VGaO3 (P63/mmc) by r²SCAN+DMFT on the frontier bands at 600 K, paramagnetic => paramagnetic bandgap E_g from DMFT in the frontier-band subspace 2.62 eV, persistent local magnetic moment (frontier-band DMFT) 2 Bohr magnetons
PtTi6Sb (Pm-3) by derived from VASP (r²SCAN) and from the RPA on formation and cohesion (on r²SCAN's orbitals) => RPA correction to the DFT formation energy 0.043 eV per atom
Fe20Nb3B6 (Fm-3m) by DFT (r2SCAN) => heat of formation -0.2 eV per atom
SnCoNb half-Heusler by DFT (r2SCAN) => bulk modulus B 169 GPa
Al4FeMn3(110) (I4/mmm) by DFT (r2SCAN) => specific surface energy 1.8 J/m^2
Ag2Sr2O5(010) (Pna21) by r²SCAN+U+rVV10 => specific surface energy 0.9 J/m^2
KInF4 (Cmcm) by DFT (r2SCAN) => G 20 GPa, Young's modulus of elasticity 51 GPa
Ga4SnO7 (Pmn21) by hybrid DFT (HSE06) => calculated band gap E_g 3.9 eV
HoVB4 (Pbam), (110) surface by DFT (r2SCAN) => specific surface energy 2.9 J/m^2
HfV3O9 (C2) by r²SCAN+U => heat of formation -2.7 eV per atom
Nb6Mg3O11 (P-3m1) by hybrid DFT (HSE06) => Young's modulus calculated with HSE06 255 GPa, HSE06 shear modulus G 99 GPa, bulk modulus B 202 GPa
Co2Mg3Dy4 (P2/m) by DFT (r2SCAN) => G 25 GPa, Young's modulus of elasticity 64 GPa